First-principles data

O vacancy with 2 N in place of 2 O beside it near the interface of amorphous HfO2 on amorphous In2O3, d_int = 6.5 Å (in a-In2O3, from interface #1); HISS (remark: one site in one model; shallow levels aren't counted; involves a charge at which two N have bonded as N2 or its anion; the defect moves or rebonds away from this site; includes a wider rearrangement of the stack); preferred charge state for a Fermi level at the valence band top of amorphous In2O3: 6 e; thermodynamically stable charge state for E_F at the a-In2O3 CBM: 5 e